| compound | theory | remark | result |
|---|---|---|---|
| ZnAl2Se4(100) (I-4)/InGa3N4(010) (Cm) [wurtzite (11-20)] stack | r2SCAN+rVV10 | - | work of separation 0.668 J/m²; shortest distance across 1.88 Å; interface dipole 0.456 eV |
| BaTiO3(100) (P4mm)/MgS(100) (Fm-3m) stack | r2SCAN+rVV10 | - | work of separation 0.796 J/m²; shortest distance across 2.09 Å; interface dipole -0.265 eV |
| CdP2(100) (Pna2_1)/BaSnF6(10-10) (R-3) stack | r2SCAN+rVV10 | - | work of separation 0.324 J/m²; shortest distance across 2.56 Å; interface dipole 0.175 eV |
| ZrGe2(010) (Cmcm)/Co2FeAl(110) (Fm-3m) stack | r2SCAN+rVV10 | - | work of separation 3.39 J/m²; shortest distance across 2.37 Å; contact potential 0.322 eV |
| SrS(100) (Fm-3m)/BN(110) (F-43m) stack | r2SCAN+rVV10 | - | work of separation 0.343 J/m²; shortest distance across 3.09 Å; interface dipole -0.242 eV |
| SrMg2Sb2(10-11) (P-3m1)/CdTe(100) (F-43m) stack, lattice match 2 | r2SCAN+rVV10 | - | work of separation 0.580 J/m²; shortest distance across 2.82 Å; interface dipole -0.796 eV |
| Rh(111)/LiTaO3(10−10) (lithium niobate type) stack | r2SCAN+rVV10 | this method failed a lab check: a work of adhesion's change between two substrates | work of separation 1.46 J/m²; work of adhesion (at most twice the metal's surface energy) 1.46 J/m²; contact angle 117 degrees |
| CdO(100) (Fm-3m)/BN(0001) (P6_3/mmc) stack | r2SCAN+rVV10 | - | work of separation 0.475 J/m²; shortest distance across 1.56 Å; interface dipole -0.586 eV |
| P63/mmc Re(10-10) on P21/c SrNb2O6(101) | r2SCAN+rVV10 | this method failed a lab check: work of separation | work of separation 1.65 J/m² |
| CaO(100) (Fm-3m)/Ge(111) (Fd-3m) stack | r2SCAN+rVV10 | - | work of separation 0.782 J/m²; shortest distance across 1.93 Å; interface dipole -2.96 eV |
| GaF3(01-12) (R-3c)/Sr3SiO(010) (Pnma) stack, lattice match 3 | r2SCAN+rVV10 | - | work of separation 2.12 J/m²; shortest distance across 1.86 Å; interface dipole 4.93 eV |
| Ag3AsS3(11-20) (R3c)/PbS(100) (Fm-3m) stack | r2SCAN+rVV10 | - | work of separation 0.539 J/m²; shortest distance across 2.46 Å; interface dipole 0.606 eV |
| Pnma Sb2S3(100) on Pm-3m SrTiO3(100), fit 2 | r2SCAN+rVV10 | - | work of separation 0.480 J/m²; shortest distance across 2.53 Å; interface dipole -0.00474 eV |
| Fm-3m Al(100) on P42/mnm V8N(100) | r2SCAN+rVV10 | - | work of separation 3.99 J/m²; shortest distance across 2.51 Å; contact potential -0.561 eV |
| Pt(110) (Fm-3m)/W5Si3(110) (I4/mcm) stack, lattice match 3 | r2SCAN+rVV10 | - | work of separation 5.28 J/m²; shortest distance across 2.27 Å; contact potential 0.484 eV |
| NbN(100) (Fm-3m)/NdScO3(100) (Pnma) stack | r2SCAN+rVV10 | this method failed a lab check: work of separation | work of separation 2.08 J/m² |